{"compound": "Sc2Se3", "space_group": "C2/m", "expt.": "Sc2Se3 (Fddd): band gap 2.13 eV", "method": "r²SCAN0", "calculated E_gap [eV]": 2.35}